Calculated properties

Task: estimate the ωB97M-V/SMD//B3LYP-D4 with no outer waters result for the [Pt(NH3)4]²⁺ complex in water (square planar, S = 0).
Answer: Wiberg bond order from Pt to ammonia 0.43